monoclinic Tl₂AgAuGe₂Te₆ (space group C2/c, no. 15) by DFT (r2SCAN) => magnetization M 0.0 μ_B/atom